Rh3ZnGa2 (space group P4/mmm) by r2SCAN+SOC → density of states within about 0.4 eV of the Fermi energy 0.222 states/eV per atom